When Cr$_{3}$VSeS$_{5}$ in P1 is calculated with r2SCAN (remark: not the ground state), the E$_{f}$ is -1.09 eV/atom. When AlIn$_{4}$AgSe$_{8}$ in P$\bar{4}$2m is calculated with r2SCAN (remark: doubtful), the hole effective mass (harmonic mean over directions) is 1.034 m_0. We ran RPA@r2SCAN on AlB2-type HfB2 in P6/mmm and found that its E$_{f}$ is -1.03 eV/atom. Experiment gives HfB2 (P6/mmm) a formation enthalpy of -334.7 kJ/mol, or -1.156 eV/atom (hexagonal, 298 K). When Cu$_{2}$GeS$_{2}$Te in Imm2 (12 GPa) is calculated with PBEsol, the calculated E$_{g}$^dir is 0.635 eV.